Calculated properties

non-crystalline In–Ga–Zn oxide with [In]:[Ga]:[Zn] = 1:1:4, Zn atom (bonded to 4 O at 1.92 to 2.05 Å) (the lower in coupling of 2 such), sample 5, generated by quenching, no defect introduced by r2SCAN (remark: such values missed their lab check; a learned potential made the glass) -> quadrupole coupling C_Q of ⁶⁷Zn -16.6 MHz, field-gradient asymmetry η 0.59
ZrF$_{4}$* dissociation to ZrF$_{3}$* + F* on the (110) face of Al-terminated D0₂₃ (ZrAl3-type) ZrAl$_{3}$ by optB88-vdW//rev-vdW-DF2 (remark: the same calculation in rev-vdW-DF2 missed its lab check) -> activation barrier from the adsorbed reactant 1.09 eV, energy of the transition state relative to the gas-phase reactant -1.18 eV
Rh(111) with 1.0 F per nm² on its terrace, etch step *RhF3 + *F → RhF4(g) (the Rh is an adatom, and takes F from the terrace), 0.99 nm² cell by transition-state theory on rev-vdW-DF2//r²SCAN+rVV10 (remark: not checked against measurements; a higher saddle may lie on the way; its electronic state is in doubt; r2SCAN+rVV10's magnetism here may be an artefact; the initial surface has a lower form; the products lie above the transition state) -> log10 of the rate constant of crossing the barrier in s⁻¹ (25 °C) 7.6, log10 of the rate constant of crossing the barrier in s⁻¹ (250 °C) 10.0, log10 of the rate constant of crossing the barrier in s⁻¹ (600 °C) 11.2
cubic diamond (C), S at a substitutional site, q = +1, S = 1/2, approximately C_3v symmetry by HSE06 -> net spin on all the C atoms 0.63 electrons, net spin on all the S atoms 0.37 electrons
hydroxylated (0001) surface of wurtzite ZnO with 5.6 bridging OH groups per nm², surface O atom (bonded to H and Zn, and to Si of the adsorbate; 0.6 Å above the adsorbate-free surface's top heavy atom) beside intact adsorbed trisilylamine, surface concentration Γ = 0.92 nm⁻² by r²SCAN ΔSCF on r²SCAN+rVV10 geometries (remark: its lab check passed, but had no case like this; the slab has an unscreened polarization field; the slab's own field lowers the top's lines by roughly 0.2 eV against the substrate's; at best metastable, as a reacted form is lower; a bond of the surface opens) -> core-level O 1s binding energy (from the vacuum level of the adsorbate-free surface, calibrated to one measured line) 535.50 eV, core-level O 1s binding-energy shift (relative to the substrate's own line) 2.23 eV, initial-state part of the O 1s shift (relative to the substrate's own line) 1.02 eV
reaction 5 MoO2Br2(g) + 18 SiH3N(CH3)2(g) → Mo5Si3(s) + 18 HN(CH3)2(g) + 5 SiBr2(g) + 10 SiO(g) + 18 H2(g) by ωB97M-V with measured sublimation enthalpies and rev-vdW-DF2's formation energy of the solid (remark: this method missed its lab check) -> reaction enthalpy at 298 K 9.33 eV
HfO$_{2}$ in Pca2$_{1}$, Mg-N pair (Mg$_{\mathrm{Hf}}$–N$_{\mathrm{O}}$), charge +2, spin 1/2, on the O site with 3 Hf at a mean 2.10 Å, about C1 symmetry, nucleus: N with 2 O at 1.34 to 1.36 Å, 1 Mg at 2.29 Å and 1 Hf at 2.31 Å, part of the defect and with the most spin by r²SCAN on HSE06 geometries (remark: the electron may be partly the host's own) -> quadrupole coupling eQVzz/h of ¹⁴N 4.72 MHz, net spin on the atom (in its Voronoi cell) 0.579 electrons
Ga vacancy-H complex in the near-interface region of coherent Al$_{0.25}$Ga$_{0.75}$N on (0001) GaN, 4.2 Å into the Al0.25Ga0.75N from interface 1, the Ga face, (0001), of GaN against Al0.25Ga0.75N by HSE06 (remark: one site in one model; not checked against measurements) -> binding energy (positive if bound) relative to a free H atom (charge 0 before and after) 4.82 eV, binding energy (positive if bound) relative to a free H atom (charge -1 before and after) 4.95 eV, binding energy (positive if bound) relative to a free H atom (charge -2 before and after) 5.03 eV, binding energy (positive if bound) relative to a free H atom (Fermi level at mid-gap of GaN) 4.95 eV, binding energy (positive if bound) relative to a free H atom (Fermi level at the CBM of GaN) 4.00 eV
alpha-quartz GeO2 in P3121, interstitial H next to interstitial H, charge 0, C2 symmetry, atom: one of the defect's two H, with 1 H as neighbours by r2SCAN -> single-atom (Einstein) wavenumber (stiffest axis, with all other atoms held) 3168 cm-1, single-atom (Einstein) wavenumber (middle axis, with all other atoms held) 706 cm-1, single-atom (Einstein) wavenumber (softest axis, with all other atoms held) 476 cm-1
free-standing ZrO$_{2}$ slab (parent phase: polar orthorhombic Pca21, orientation: (010), cation layers: 2), polar along c, each face carrying 2 × 2 F in place of 2 O per 27 Å² by r²SCAN+rVV10 (remark: not checked against measurements; it may have no barrier to the lower form; only metastable) -> surface stress along the cell's 5.08 Å edge (positive if tensile) -0.63 N/m, surface stress perpendicular to the cell's 5.08 Å edge (positive if tensile) 0.12 N/m, magnitude of the shear surface stress along the cell's 5.08 Å edge 0.00 N/m
GaSb in F-43m, in tension along [111], other stresses relaxed by r2SCAN (remark: not checked against measurements; approximate; only a few wavevectors were tested) -> true stress at the first instability (by a soft phonon) 9.83 GPa, engineering tensile strain at the first instability 14.7 %
amorphous oxide of In and Ga in the atomic ratio 2:1, In atom (bonded to 6 O at 2.03 to 2.57 Å), sample 8, generated by quenching, no defect introduced by r2SCAN (remark: such values missed their lab check, which had only other elements; a learned potential made the glass) -> quadrupole coupling C_Q of ¹¹⁵In -388 MHz, field-gradient asymmetry η 0.12
the aqueous conversion of [MoO2(C2HO4)2(H2O)] (distorted octahedral, singlet, ligand bound by 3 carboxyl O, protonated at carboxyl O ×2) to [MoO2(C2HO4)2] (octahedral, singlet, ligand bound by 4 carboxyl O, protonated at carboxyl O ×2), balanced by liquid water; ligand, in any protonation state: oxalate by PBE0-D3(BJ)/SMD//B3LYP-D4 with no outer waters (remark: not checked against measurements) -> standard Gibbs energy change at 25 °C -11.2 kJ/mol
a Ga vacancy near the interface of Al2O3 on In0.5Ga0.5As(110), 5.0 Å into the In0.5Ga0.5As from interface 1, the upper (110) face of In0.5Ga0.5As against Al2O3, at a site bonded to 4 As by HSE06 (remark: one site in one model; includes a wider rearrangement of the stack; the defect moves or rebonds away from this site; not converged with the cell's size; this method missed its lab check; includes rebonding) -> mass-weighted displacement ΔQ between the charge states (+1/-3) 30.2 amu^½ Å
SiBrCl on (110)-oriented tetragonal MoSi$_{2}$ with a mixed Mo/Si terminating layer by rev-vdW-DF2 (remark: this method missed its lab check; some starts fell apart, so it may be short-lived) -> formation energy (against HCl(g), SiH4(g), HBr(g) and H2(g)) -2.88 eV
non-crystalline In–Ga–Zn oxide with [In]:[Ga]:[Zn] = 5:1:3, O atom (bonded to 2 In and 2 Zn; to 2 In and 1 Zn without the defect; 3.43 Å from the defect) at interstitial H (charge -1; as a hydroxyl; nearest metals Zn at 2.5 Å, Zn at 2.8 Å, In at 2.8 Å, In at 2.8 Å and Zn at 2.8 Å) by r2SCAN (remark: such values missed their lab check; a learned potential made the glass; it may ionize in a larger cell; metals trap two of the electrons, and in HSE06 such forms are almost never as stable as charge +1; includes a lasting rearrangement of the glass) -> quadrupole coupling C_Q of ¹⁷O -3.62 MHz, field-gradient asymmetry η 0.35
breaking of the Ti-O bond in a cluster model of TiO$_{2}$, Ti(OH)$_{2}$F-OTi(OH)$_{3}$, on reaction with HF in the aqueous phase, alternative path (not the lowest found) with the incoming ligand adding to the metal first, 3 extra explicit waters, 1 M etchant by r²SCAN-D4/SMD//B3LYP-D4 (remark: this method missed its lab check; the metal has fewer neighbors than in many solids, so may react far more easily than its film; the metal may hold too few waters; ωB97M-V's barriers on metals are below measured ones; forms with a further bridge, which can be much lower, were left out) -> Gibbs energy barrier at 25 °C (largest rise from the reactants or any minimum reached first) 44.8 kJ/mol
polar orthorhombic Hf$_{0.5}$Zr$_{0.5}$O$_{2}$(001) thin film (space group Pca2_1) with silicon-terminated CoSi$_{2}$(001) top and bottom electrodes shorted together, 8 cation planes thick, ordered alloy, fluorite-type CoSi2 strained to fit the film, abrupt single-domain model, polarization counted from cubic fluorite, with 1/2 O removed and 1/2 F added for each outermost cation at its top interface, polarized toward the top interface by r²SCAN+rVV10 (remark: not checked against measurements; the electrode is strained by up to 5.1%) -> out-of-plane polarization in the film's middle as a share of the bulk's 105 %
the gas-phase protolysis RuCl2(CO)3 + HCOOH → Ru(HCOO)Cl(CO)3 + HCl by ωB97M-V//ωB97X-D3(BJ) -> Eckart tunneling factor at the highest transition state (100 °C) 1, Eckart tunneling factor at the highest transition state (200 °C) 1, Eckart tunneling factor at the highest transition state (300 °C) 1, Eckart tunneling factor at the highest transition state (400 °C) 1
tetragonal (P42/nmc) Hf0.5Zr0.5O2 with La on 6.25% of the cation sites and H on 3.12% of the anion sites, stress-free, one quasi-random Hf15Zr15La2O62H2 cell by r²SCAN+rVV10 -> effective coordination number of O 3.3, mean bond length of O 2.151 Å, effective coordination number of H 2.8, mean bond length of H 2.120 Å
ZnTe (F-43m) with As replacing 1.56% of the Te atoms (2.8×10²⁰ cm⁻³), periodically repeated neutral impurity, at the pure host's r2SCAN+rVV10 lattice constants, SOC not included by TASK on r²SCAN geometries (remark: the same calculation in HSE06 missed its lab check) -> calculated change in the band gap on doping (between the host-like band edges) -0.043 eV
Si$_{3}$Ge in the P-4m2 structure with 2.08% substitution of Si by O (7.5×10²⁰ cm⁻³), chemically ordered alloy, neutral supercell dopants, site coordinated by 2 Si + 2 Ge, host r2SCAN lattice constants, mm2 site symmetry by r2SCAN (remark: not checked against measurements) -> lattice strain along c if the cell were freed 0.807 %, lattice strain perpendicular to c if the cell were freed -0.809 %, linear lattice strain per dopant density -3.59 Å³, calculated change in the band gap from the dopants' lattice strain alone -0.100 eV
amorphous In-Zn oxide (In:Zn = 2:1), O atom (bonded to 4 In at 2.16 to 2.36 Å), defect-free, quenched sample 6 by r2SCAN (remark: such values missed their lab check; a learned potential made the glass) -> quadrupole coupling C_Q of ¹⁷O -2.08 MHz, field-gradient asymmetry η 0.30
amorphous Ga-Zn oxide (Ga:Zn = 5:1), Zn atom (bonded to 5 O; to 4 O without the defect; 2.95 Å from the defect) at interstitial H (charge -1; as a hydroxyl; nearest metals Ga at 2.4 Å, Ga at 2.6 Å, Zn at 2.6 Å, Ga at 2.7 Å and Zn at 2.9 Å) by LAK on r²SCAN geometries (remark: such values missed their lab check; a learned potential made the glass; metals trap two of the electrons; includes a lasting rearrangement of the glass; the sign means little, as η is near 1) -> quadrupole coupling C_Q of ⁶⁷Zn -19.9 MHz
wurtzite GaN in P6$_{3}$mc, Mn-vacancy pair (Mn$_{\mathrm{Ga}}$–V$_{\mathrm{N}}$), N↑ − N↓ equivalent to 5 μB at q = 0 and 4 μB at q = -1 by DD-r²SCAN -> transition level above valence band (0/-1) 3.30 eV, transition level below conduction band (0/-1) 0.39 eV
Ni$_{2}$Si in Pnma, self-supporting film (orientation (010), thickness 0.74 nm), conduction along [001] at 300 K, 4 atomic planes thick by r2SCAN (remark: not checked against measurements) -> ballistic conductance per width 6.68 G₀/nm, ballistic conductance per cross-sectional area 0.699 ×10¹⁵ S/m², ratio to the bulk's ballistic conductance per area 1.16, ratio to the bulk's conductivity (at the same constant relaxation time) 0.738
amorphous oxide of In and Ga in the atomic ratio 1:5, O atom (bonded to 1 In and 2 Ga; 3.69 Å from the defect) at interstitial H (charge -1; as a hydroxyl; nearest metals Ga at 2.3 Å, Ga at 2.8 Å, Ga at 2.8 Å, Ga at 2.8 Å and Ga at 3.2 Å) by LAK on r²SCAN geometries (remark: such values missed their lab check; a learned potential made the glass; the structure isn't a minimum in HSE06; metals trap two of the electrons, and in HSE06 such forms are almost never as stable as charge +1) -> quadrupole coupling C_Q of ¹⁷O 4.46 MHz
H-terminated Si(111) (one H per surface Si) after addition of 3.5 HCl per nm², recoil ejection of Cl from the surface, T = 0 K, cell area A = 1.15 nm², outward recoil ⊥ surface, outermost Cl bound to 1 surface Si by PBEsol on r²SCAN geometries (remark: the same calculation in r2SCAN missed its lab check on differences between elements' cohesive energies) -> frozen-atom removal energy (to take neutral Cl far away with every atom frozen) 4.66 eV
HfZrO4 in Pc, C on O's site, on the O site with 2 Hf + 2 Zr neighbours at a mean 2.19 Å, net spin 0 μB at charge +4 and 1 μB at charge +3, in a metastable form at charge +4 by HISS (remark: it has rearranged away from the named sites; this method missed its lab check) -> transition level above valence band (+4/+3) 3.00 eV, transition level below conduction band (+4/+3) 3.49 eV
hydroxyl-terminated α-Al$_{2}$O$_{3}$(0001) (15.3 μ-OH/nm²), gain peak (mostly the O-H stretch of weakly hydrogen-bonded OH bonded to two Al) in the infrared difference spectrum (after less before, reacting groups only, field normal to the surface, 20 cm-1 line width) of the step O-H* + SiPh(OMe)3 → O-SiPh(OMe)2* + MeOH, in-plane cell area of 1.4 nm² by r²SCAN+rVV10 (remark: not checked against measurements; the product may have lower forms) -> infrared intensity gained (per cell, as that of one line of the same height) 110 km/mol
Sb at the Σ11 (332)[1-10] symmetric tilt grain boundary in bcc Mo, one solute atom per 0.93 nm² by r2SCAN (remark: not checked against measurements) -> free-surface segregation energy from a substitutional site in bulk Mo (negative if bound) (solute at its most stable site on either fracture surface) -3.35 eV
amorphous InGaZnO4, reaction In-O + H2S → In-SH + H-O of one molecule with one In-O bond, at one 2.12 Å bond picked as typical, with the attacked In bonded to 5 O, and the leaving O to 4 In at angles of 90°, 99° and 117° to the bond by transition-state theory on r²SCAN+rVV10 (remark: not checked against measurements; a learned potential made the glass; other bonds change too; may be several orders of magnitude too high; the search is unsure in glasses with a metal; includes the molecule's move from another atom, where it may react more easily; the attacked bond doesn't fully break; no tunnelling or back reaction) -> log10 of the rate constant in s⁻¹ (once the molecule is beside the bond, 25 °C) 5.3